formula; symmetry; case; lab value; method; calculated energy gap [eV]
Ti6BSi2; P-62m; -; -; PBEsol; 0.0
lutetium hafnium oxide (Lu2HfO5); Cmcm; -; -; HSEsol+SOC; 5.6
lead chloride (PbCl4); C2/c; at a pressure of 4.5 GPa; -; evGW@r2SCAN; 3.5
rock-salt SrO; -; -; band gap = 5.8 eV; HSE06; 4.8
LaCu4Ag2; I4/mmm; -; -; HSEsol+SOC; 0.0
Cs2RbTlPd2S4; Cm; -; -; DD-RSH-CAM; 2.7
Li6NCl3; P-3m1; -; -; DD-RSH-CAM; 4.4
MgLa2GeO6; R-3; -; -; PBEsol; 4.4
Ba3STe2; P-3m1; -; -; HSE06; 2.4
CdZn4S2Te3; R3m; -; -; SCAN0; 2.2
BaMgB2O5; C2; -; -; PBEsol; 4.4
scheelite-type ZrGeO4; -; -; -; DSH; 7.0
magnesium zinc nitride (Mg2ZnN2); I4/mmm; at a pressure of 4 GPa; -; AK13; 0.8
zirconium tungsten molybdenum carbide (ZrW2Mo2C5); P3m1; -; -; OFR2; 0.0
W3VCN; Imm2; +1.5% biaxial strain in the (010) plane; -; r2SCAN; 0.0
GaAl4N3As2; R3m; -; -; r2SCAN; 0.0